[B3LYP] SnSi2O6 [C2/c]: calculated bandgap energy = 5.48 eV
[PBE+D3(BJ)] monoclinic Hf₃S₄Se₂ [Cm]: a-axis lattice constant = 13.35 Å, length of lattice vector b = 3.639 Å, c-axis lattice parameter = 8.614 Å, density = 6.749 g/cc, mean nearest-neighbour distance = 2.558 Å, angle β between the conventional lattice vectors a and c = 104.9 deg